Simulation summary

formula & case & functional & remark & charge state of lowest formation energy over the whole Si band gap [e] \\
\hline
Si vacancy plus 2 H near the interface of SiO2 on Si(001), structural model 2 & distance from interface 1 into the Si: 2.7 Å & DFT-r2SCAN & one site in one model; shallow levels aren't counted & 0.00 \\
interstitial Si near the interface of HfO2/SiO2 on Si(001) & 2.5 Å into the amorphous HfO2 from interface 2, the first interface of SiO2 with HfO2, bonded to 1 Hf + 3 O at charge +2, bonded to 1 Hf + 3 O at charge 0 & DFT-HSE06 & one site in one model; shallow levels aren't counted; includes a wider rearrangement of the stack & 2 \\
Si vacancy with added 2 H near the interface of Si4O5N2 on Si(001) & distance from interface 1 into the Si: 1.0 Å & HISS & one site in one model; shallow levels aren't counted; includes a wider rearrangement of the stack & 0.00 \\